Computed values

formula  system  method  remark  result
Ru(CO) adsorbed on Ru(0001) with an N precoverage of 3.9 nm⁻²  1.02 nm² cell  rev-vdW-DF2  the search may have missed a lower arrangement of the layer  net atoms-in-molecules (AIM) charge of the adsorbate 0.26 e; ΔWF on adsorption -0.16 eV; highest harmonic wavenumber of the adsorbate 1933 1/cm
AlEt3 adsorbed on bare Mo(110)  coverage 0.89 per nm², intact  r²SCAN+rVV10  at best metastable, as a reacted form is lower in r2SCAN+rVV10; some Bader basins are ill defined  net QTAIM charge of the adsorbate -0.15 e
RuCp2 adsorbed on α-cristobalite SiO2(101) with 4.9 single silanols per nm²  coverage 0.61 per nm², intact  r²SCAN+rVV10  -  net QTAIM charge of the adsorbate 0.06 e; adsorption-induced change in vacuum level, ΔE_vac -0.46 eV
IrF adsorbed on Ir(211) precovered with 3.7 N per nm²  1.09 nm² cell  rev-vdW-DF2  -  net atoms-in-molecules (AIM) charge of the adsorbate -0.15 e; ΔWF on adsorption 0.24 eV; highest harmonic wavenumber of the adsorbate 596 1/cm